GGA-PBEsol run on HfZrW2Ge2 [I4mm, No. 107] finished: formation energy = -0.49 eV/atom